DFT (PBEsol) run on SrPb2 (P21/m) finished: formation energy = -0.4 eV/atom
DFT (r2SCAN) run on Ni2AgSn (Amm2) finished: formation energy = 0.1 eV/atom